crystal  system  theory  remark  result
Mn solute at the Σ3 (112)[1-10] STGB in fcc Ir  solute coverage of one atom per 0.72 nm²  r2SCAN meta-GGA  not checked against measurements  E<sub>seg</sub>^FS (substitutional site in bulk Ir → most stable site on either fracture surface, negative = bound) -0.57 eV
Ir(111)/Si-terminated 3C-SiC(111) coincidence interface containing F  interfacial solute density of one atom per 0.77 nm², 4:3 surface cells in coincidence at 30°, SiC side strained by 1.9% and 1.9%  r2SCAN meta-GGA  not checked against measurements; an idealized interface, with no sites tried inside the SiC; the conductor would break within itself first; includes a transfer of charge that parted faces wouldn't have  ΔE<sub>seg</sub>^s, bulk Ir substitutional site → SiC fracture surface (negative if segregation is favored) -7.47 eV
S at the Ir/TaN coincidence phase boundary, (111) plane of Ir against the Ta-terminated (0001) plane of WC-type TaN  interfacial solute density of one atom per 1.02 nm², 16:13 surface cells in coincidence at 13.9°, TaN side strained by 2.7% and 2.7%  r2SCAN meta-GGA  not checked against measurements; an idealized interface, with no sites tried inside the TaN; the host has moments that may be an artifact; the conductor would break within itself first  surface segregation energy, substitutional solute in bulk Ir to the Ir fracture surface, negative if bound -5.05 eV